Computed values

IrNi$_3$(110) (P4/mmm, tetragonal), film thickness 11.0 Å by HSE06 (remark: doubtful: the cells may be in different spin or electronic states, so their differences needn't come from the stated change) → magnetic moment per atom 0.98 μ_B/atom
Nb2Mo2S7Se (Pm), neutral S vacancy (site 1 of 7), 24-atom cell, from the pure elements by r2SCAN+D3(BJ) → formation energy 3.26 eV
TiW$_3$(0001) (R$\bar{3}$m, rhombohedral), film thickness 5.5 Å by HSE06 → calculated bandgap energy 0.00 eV
D019 WIr$_3$ (P6$_3$/mmc, hexagonal), substitutional Ag impurity at the Ir site (AgIr), 1 out of 18 by HSE06 → substitutional energy 2.59 eV
Sc$_3$Rh$_2$In$_3$(10$\bar{1}$0) (P$\bar{6}$2m, hexagonal), film thickness 6.4 Å by r2SCAN+SOC → density of states N(E) averaged over approximately E$_F$ ± 0.2 eV 0.818 states/eV per atom
HfZr$_2$Ga$_2$ (P4/mbm, tetragonal) by HSE06 → density of states N(E) averaged over approximately E$_F$ ± 0.2 eV 0.915 states/eV per atom
ZrHf$_4$Co (P4/mmm, tetragonal) by HSE06 → density of states N(E) averaged over approximately E$_F$ ± 0.4 eV 0.802 states/eV per atom
Sc$_3$PdO (I4/mcm, tetragonal) by PBEsol → lowest Γ-point phonon frequency excluding acoustic modes (imaginary reported as negative) -50.50 cm⁻¹
V$_6$IrGa (Pm$\bar{3}$, cubic), substitutional Li impurity at the Ga site (Li$_\text{Ga}$), 1 out of 4 by HSE06 → substitutional energy 2.73 eV
In$_2$AlAs$_3$ (P6$_3$mc, hexagonal), substitutional Cd impurity at the In site (CdIn) (site 1 of 2), 1 out of 16 by PBEsol (remark: doubtful) → total spin magnetic moment of the cell 0.472 Bohr magnetons, largest local magnetic moment (spin contribution) 0.048 Bohr magnetons
Co$_8$Al(001) (I4/mmm, tetragonal), film thickness 7.0 Å by HSE06 (remark: doubtful: the cells may be in different spin or electronic states, so their differences needn't come from the stated change) → density of states N(E) averaged over approximately E$_F$ ± 0.2 eV 0.184 states/eV per atom, spin polarization P close to the Fermi level 35.05 %, largest local magnetic moment (spin contribution) 2.109 Bohr magnetons
MgAl2O4 (Cmcm) by evGW0@r2SCAN → calculated largest gap near E$_F$ 8.543 eV, calculated electronic gap between occupied and empty levels 8.543 eV
ordered Rb$_{0.5}$K$_{0.5}$C(010) (Pnma, orthorhombic), film thickness 14.3 Å by rev-vdW-DF2 → VBM depth below vacuum 3.73 eV
Au$_2$Ag$_7$InSn$_2$ (Amm2, orthorhombic), neutral Ag antisite on the Au site (AgAu), 36-atom simulation cell, with respect to the elemental phases by PET-OMat-S (machine-learned potential) → formation energy 0.12 eV
MnFe$_5$PtPd (Amm2, orthorhombic), substitutional Ir impurity at the Pt site (IrPt), 1 out of 4 by r2SCAN → substitutional energy 0.20 eV
Zr2Si (I4/mcm), La substituting for Zr, 1 in 16 by r2SCAN+SOC (remark: doubtful: it includes the strain energy of another functional's geometry) → substitutional energy 1.79 eV
Li$_3$AcBi$_2$(11$\bar{2}$0) (P$\bar{3}$m1, trigonal), film thickness 4.8 Å by HSE06 → mean nearest-neighbour distance 2.849 angstrom, slab thickness d between the centres of the outermost atoms 2.771 angstrom, minimum nearest-neighbour distance 2.712 angstrom
Sc4Hf5ZrCo4 (P1) by PBEsol → formation enthalpy -0.25 eV atom⁻¹
Mg3ZnAl3 (P63/m), (0001) surface, 11.7 Å film by r2SCAN → surface energy 0.74 J/m^2
Hf$_4$InGaN$_2$(11$\bar{2}$0) (P$\bar{6}$m2, hexagonal), film thickness 4.8 Å by PBEsol → work function φ 3.63 eV
Ti$_3$CN$_2$(001) (Cmcm, orthorhombic), film thickness 8.5 Å by LDA (remark: doubtful: it includes the strain energy of another functional's geometry) → surface energy 1.86 J/m^2
ScMnSi (P4/nmm), (001) surface, 13.3 Å film by r2SCAN → magnetic moment per atom 0.73 μ_B/atom
SrAuAs(11$\bar{2}$0) (P$\bar{6}$m2, hexagonal), film thickness 4.4 Å by r2SCAN → calculated direct band gap 0.731 eV
SrAuAg (P-6m2) by rMS-RPBEl → density of states N(E) averaged over approximately E$_F$ ± 0.2 eV 0.323 states/eV per atom, average electron speed at the Fermi level 8.188 10⁵ m/s